First-principles data

Within HSE06, the C-Ti pair (C_O–Ti_Hf) in ferroelectric orthorhombic HfO2 (charge +1, spin 1/2, on the O site with 3 Hf at a mean 2.10 Å, about C1 symmetry, nucleus: Hf with 7 O at 2.09 to 2.27 Å, 3.11 Å from the atom with the most spin) (remark: hardly checked against measurements for such a metal; this charge is never the stable one; the electron may be partly the host's own; the isotropic part lacks core polarization) is found to have an isotropic ¹⁷⁷Hf hyperfine coupling a of 19.0 MHz and an axial ¹⁷⁷Hf hyperfine coupling b (A∥ = a + 2b) of 1.44 MHz.